According to r2SCAN+rVV10 on rev-vdW-DF2 geometries, an ordered monolayer of the phosphonic acid C8H19O3P (R-PO(OH)2 → RPO3* + H2, R = octyl) on clean Ir(111) single-crystal surface (1-molecule cell, 5.24 molecules/nm²) (remark: not checked against measurements) has a WF of the uncoated surface of 5.64 eV. According to DFT-HSE06, the Ti_Hf-Si_Hf associate in zircon-type HfSiO4 (+1 charge state, S = 1/2, symmetry close to C1) has a net spin magnetization summed over all Hf sites of -0.01 electrons, a net spin magnetization summed over all O sites of 1.03 electrons, a net spin magnetization summed over all Si sites of -0.02 electrons and a net spin magnetization summed over all Ti sites of 0.00 electrons. According to CCSD(T)//ωB97X-D3(BJ), the gas-phase dissociation Co(SiH3)(CO)3 → Co(CO)3 + SiH3 (remark: not checked against measurements; some of this molecule's thresholds have a large triples correction; spin-contaminated) has a bond dissociation energy at 0 K of 2.70 eV. At the ωB97X-D3(BJ) level, the oxidative addition Ru(C6H6)(g) + HBr(g) → RuH(C6H6)Br(g) shows a charge on the ruthenium centre in the product by Hirshfeld partitioning of 0.30 e. According to DFT-r2SCAN, the Cu_Ni substitutional defect at the (111) twin boundary of MnP-type NiSi (solute coverage 0.88 atoms/nm²) (remark: not checked against measurements) has a most-stable-site segregation energy, bulk NiSi same-site reference, negative when bound of -0.54 eV. At the r2SCAN-D4//ωB97X-D3(BJ) level, the oxidative addition Ru(CH2CHCHCH2)(CO)2(g) + HBr(g) → RuH(CH2CHCHCH2)Br(CO)2(g) (remark: the same calculation in ωB97M-V missed its lab check on transition metals' reaction enthalpies; a species has a lower, rearranged form) shows a heat of reaction ΔH at 298 K of -119.6 kJ/mol. At the r2SCAN+rVV10//rev-vdW-DF2 level, the reaction 3 MoF5(g) + 6 SiH3CH3(g) → Mo3Si(s) + 5 SiF3CH3(g) + 9 H2(g) + CH3(g) (remark: this method missed its lab check, putting depositions too far uphill) shows an electronic energy of reaction of -18.79 eV, a Δ_rG at 200 °C, p_i = 1 bar for every gas of -21.40 eV, a Δ_rG at 300 °C, p_i = 1 bar for every gas of -21.88 eV and a Δ_rG at 400 °C, p_i = 1 bar for every gas of -22.38 eV. At the DFT-r2SCAN level, a free-standing 1.2 nm thick (10-10) film of TaSi2 (space group P6222) (17 atomic layers, both faces Si-terminated and cut 0.66 Å above the next Si layer, 300 K, current along [1-210], by projection on atomic spheres) shows a layer-resolved ballistic conductance fraction (layer 1 from the top, Si plane) of 7.7 %, a layer-resolved ballistic conductance fraction (layer 2 from the top, Si plane) of 1.2 %, a layer-resolved ballistic conductance fraction (layer 3 from the top, Ta plane) of 18.8 %, a layer-resolved ballistic conductance fraction (layer 4 from the top, Si plane) of 1.8 %, a layer-resolved ballistic conductance fraction (layer 5 from the top, Si plane) of 1.4 % and a layer-resolved ballistic conductance fraction (layer 6 from the top, Ta plane) of 7.2 %. At the PBEsol ΔSCF on r2SCAN+rVV10 geometries level, a C atom (bonded to H, 2 C and Co) of intact adsorbed CoCp(CO)2 on pristine TiN(100) (adsorption density 0.86 nm⁻²) (remark: its lab check passed, but had no case like this; partly dissociated, with a bond stretched by over 18%) shows a C 1s binding energy (referenced to the Fermi level, calibrated to one measured line) of 284.53 eV. At the r2SCAN+rVV10//rev-vdW-DF2 level, CH3NC(CH2)NCH3 adsorbed on Cl-precovered (5.4 nm⁻²) Si-terminated CoSi2(111) (in-plane cell area 1.12 nm²) (remark: the same calculation in rev-vdW-DF2 missed its lab check on clean surfaces; the surface itself rearranges; the layer rearranges into a lower form than its reference) shows a weakening of adsorption relative to the clean surface (positive if weaker) of -0.72 eV. According to detailed balance with unit sticking on rev-vdW-DF2, ZrCpCl3 adsorbed on Al-terminated D023-ZrAl3(110) (remark: this method missed its lab check on binding energies) has a log10 of the thermal desorption rate constant k_des in s⁻¹ at 200 °C of 1.7, a log10 of the thermal desorption rate constant k_des in s⁻¹ at 300 °C of 4.6 and a log10 of the thermal desorption rate constant k_des in s⁻¹ at 400 °C of 6.6. At the r2SCAN+rVV10 level, the ligand transfer O* + TaF5 → O-TaF4* + F*, which hands F to a top In atom (originally bonded to 5 O) on bare bixbyite In2O3(111) (1.78 nm² cell) (remark: not checked against measurements; the ligand ends on another atom) shows a reaction energy from the separated reactants to the product of -2.31 eV. According to DFT-r2SCAN, the point defect Sn_La in hexagonal La2O3 (total magnetic moment 0 μB for q = +1 and 1 μB for q = 0, metastable configuration at q = +1) (remark: one charge is never the lowest (negative U); such energies were too low in their lab check) has an E_em for electron capture at q = +1 (vertical, if radiative) of 0.86 eV and a vertical photoionisation energy for electron release from charge state 0 of 3.29 eV. According to DFT-r2SCAN, a free-standing 0.98 nm thick (100) film of Nb3Al (space group Pm-3n) (7 atomic layers, both faces Al/Nb-terminated) (remark: magnetic here, unlike the bulk, perhaps spuriously) has a geometry-optimised interlayer separation (layers 1 and 2 from the top) of 1.110 angstrom, a geometry-optimised interlayer separation (layers 2 and 3 from the top) of 1.364 angstrom and a geometry-optimised interlayer separation (layers 3 and 4 from the top) of 1.299 angstrom. At the DFT-r2SCAN level, a Zn atom (bonded to 4 O at 1.85 to 2.37 Å) in Ga-Zn-O in the amorphous phase (Ga:Zn at. ratio 1:5) (sample 6, generated by quenching, no defect introduced) (remark: such values missed their lab check; a learned potential made the glass) shows a nuclear quadrupole coupling constant C_Q of ⁶⁷Zn of -40.1 MHz and an EFG asymmetry parameter η of 0.84. At the r2SCAN-D4/SMD//B3LYP-D4 level, the aqueous cleavage of the Sn-O bond of Sn(CH3)(OH)2-OSn(OH)2CH3 (a cluster model of a tin-oxo resist) by HF2⁻ (3 further explicit waters, etchant at 1 mol/L, a path on which the metal first binds the new group) (remark: this method missed its lab check; includes the metal's uptake of water; the metal may hold too few waters; forms with a further bridge, which can be much lower, were left out) shows a Gibbs energy change ΔG for forming the prereaction complex from the separated reactants at 25 °C of -18.9 kJ/mol, a Gibbs free energy at 25 °C of intermediate Int1 (after the metal binds a new ligand other than water, before bond cleavage) referenced to the infinitely separated reactants of -48.0 kJ/mol, a Gibbs free energy of TS2 (Sn–F bond formation) relative to the separated reactants at 25 °C of -27.4 kJ/mol, a Gibbs energy of the 2nd intermediate with respect to the infinitely separated reactants at 25 °C (bond retained, new group other than water coordinated to the metal) of -76.8 kJ/mol, a TS3 free energy vs. free reactants (Sn-O bond rupture, 25 °C) of -42.9 kJ/mol and a Gibbs free energy change from the separated reactants to the product complex at 25 °C of -58.1 kJ/mol. At the r2SCAN-D4//ωB97X-D3(BJ) level, the gas-phase protolysis Ru(CH3)Cp(CO)2 + CH3OH → Ru(CH3O)Cp(CO)2 + CH4 (remark: the same calculation in ωB97M-V missed its lab check on activation energies) shows an enthalpy of the singlet transition state for step 2 of 2 relative to the separated reactants at 298 K of 67.6 kJ/mol. According to PBEsol on r2SCAN geometries, one impact of a neutral 25 eV Ar atom on initially bare monoclinic HfO2(-111), after adding 10.7 HF per nm² (0 K slab, normal-incidence trajectory whose line lies 1.26 Å from H 0.3 Å under the top and 1.79 Å from F 0.2 Å under the top) (remark: not checked against measurements; a longer run might end differently; one trajectory, not a mean) has a lasting change in total energy on going from the undisturbed target and free incident particle to the relaxed target plus any departed particles at rest of 3.30 eV. At the TASK level, Ga_Hf defect near the interface between amorphous HfO2 and the amorphous In3GaZn2O8 beneath it (0.7 Å from interface 2 in a-HfO2, coordinated by 8 O) (remark: one site in one model; the glass itself may hold the carrier; the same calculation in HSE06 missed its lab check) shows a (0/-1) charge transition level above the VBM of amorphous In3GaZn2O8 of 0.09 eV. According to RPBE//r2SCAN+rVV10, the etch step (*NH)2(*O)Si(OH) + H2O(g) + H2O(g) → (*NH)2Si(OH)2 + *OH + H2O(g) (H2O breaking the Si-O back bond, with a second H2O as the proton's relay) on amorphous Si2N2O with 1.7 × 10¹⁴ NH2/cm², 3.4 × 10¹⁴ OH/cm² and 3.4 × 10¹⁴ NH/cm² (central Si with r(Si–O) = 1.62, 1.66 Å and r(Si–N) = 1.70, 1.73 Å before reaction, scissile bond 1.66 Å, A_cell = 1.18 nm²) (remark: not checked against measurements; its edge-sharing tetrahedra may be unusually reactive; one patch of a glass that a learned potential made; one site of one small amorphous model; the surface is metastable, as it has a lower form) has an E_rxn (non-interacting products minus non-interacting reactants) of -0.11 eV, an adsorbed product complex energy with respect to the isolated reactants of -0.22 eV and an E_des of the gaseous product of 0.11 eV. According to DFT-r2SCAN, an O atom (bonded to 1 Ga and 3 Zn; 3.04 Å from the defect) at an O vacancy (charge +2; the missing O was bonded to 1 In, 2 Ga and 1 Zn; nearest metals Ga at 2.1 Å, Ga at 2.3 Å, In at 2.7 Å, Ga at 3.0 Å and Zn at 3.0 Å) in amorphous indium gallium zinc oxide with an atomic ratio of In:Ga:Zn = 2:1:1 (remark: not checked against measurements; a learned potential made the glass; includes a lasting rearrangement of the glass; without the cell's charged background, about 0.2 eV higher per unit of positive charge; with the core hole its sign may differ) has an O 1s binding energy shift in the initial-state approximation, relative to the O mean in the pristine film of 0.63 eV and a defect-induced initial-state shift in the O 1s binding energy of the same atom of 0.13 eV. At the DFT-r2SCAN level, a Ga atom (bonded to 5 O; 2.42 Å from the defect) at interstitial H (charge -1; as a hydroxyl; nearest metals Ga at 2.2 Å, Ga at 2.4 Å, In at 2.7 Å, In at 3.0 Å and Ga at 3.2 Å) in In-Ga-O in the amorphous phase (In:Ga at. ratio 1:5) (remark: such values missed their lab check; a learned potential made the glass; metals trap two of the electrons, and in HSE06 such forms are almost never as stable as charge +1; includes a lasting rearrangement of the glass; the sign means little, as η is near 1) shows a ⁷¹Ga quadrupole coupling C_Q (eQV_zz/h) of 19.9 MHz and an EFG asymmetry parameter η of 0.91. At the ωB97X-D3(BJ) level, gaseous SbMe2(NiPr2)⁺ (doublet, cation of: (diisopropylamido)dimethylantimony) (remark: the ion is at best metastable) shows a center-to-ligand Sb-C separation of 2.123 angstrom, a r(Sb-N) of 2.164 angstrom, a C-Sb-C bond angle of 97 degrees and a C-Sb-N bond angle of 92 degrees. At the optB86b-vdW level, an antiparallel bilayer of MoGe2N4 sliding from AbBcBbA BaAcAaB to AbBcBbA CbBaBbC stacking (sites lettered from the bottom, anions in capitals) (remark: not checked against measurements) shows a lattice constant (fixed at the monolayer value) of 3.007 angstrom and a peak interlayer shear stress (out of AbBcBbA BaAcAaB stacking) of 1114 MPa.